First-principles data

[r2SCAN+rVV10] Rb2LuHfO3N (Pnma): net magnetization = 0.00 μB per atom
[r2SCAN] MgIn₄Sn₂Te₅I₄ (P3m1, No. 156): net magnetization = 0.00 μB per atom
[r2SCAN] Sc₃Hf₆Co₈ (P4/m, No. 83): net magnetization = 0.38 μB per atom
[r2SCAN] Ni2Ir3Ga3 (R-3m) (remark: the magnetic order is undecided): net magnetization = 0.00 μB per atom
[r2SCAN] Sc2BO2 (R-3m): net magnetization = 0.00 μB per atom
[r2SCAN+rVV10] InVO2F4 (P21/m): net magnetization = 0.00 μB per atom
[r2SCAN+U] Mo₇Si₁₆AsO₄₈ (P2, No. 3) (remark: the magnetic order is undecided): net magnetization = 0.04 μB per atom
[r2SCAN] CoAl₃O₆ (Ia3̄, No. 206): net magnetization = 0.00 μB per atom
[LDA] MoSiAs (Pnma, No. 62): net magnetization = 0.00 μB per atom
[r2SCAN] LaBiO₃ (R3c, No. 161): net magnetization = 0.00 μB per atom
[HSEsol] corundum-type titanium(III) oxide (R3̄c, No. 167): net magnetization = 0.00 μB per atom
[HSE06] Y₃SbO₆ (Ibca, No. 73): net magnetization = 0.00 μB per atom
[r2SCAN+rVV10] Na₂Tb₃Mg₂B₄ (P3̄m1, No. 164) (remark: 4f moments left out): net magnetization = 0.00 μB per atom
[r2SCAN] ordered Ge₀.₇₅Si₀.₂₅ (P4̄m2, No. 115): net magnetization = 0.00 μB per atom
[r2SCAN+rVV10] KTa14Si14N35 (P-6) (remark: the magnetic order is undecided): net magnetization = 0.06 μB per atom
[r2SCAN] FeCoAs (P-62m): net magnetization = 0.00 μB per atom